Q: What does PBEsol ΔSCF on HSE06 geometries give for the mean line of the regular In atoms inside the amorphous In3GaZn2O8 in a stack of amorphous HfO2/amorphous In3GaZn2O8 heterostructure (remark: one small model of the interface)?
A: The In 3d binding-energy shift from gaseous InCl3, with the solid referenced to the VBM of amorphous In3GaZn2O8 and the gas to the vacuum level is -9.99 eV.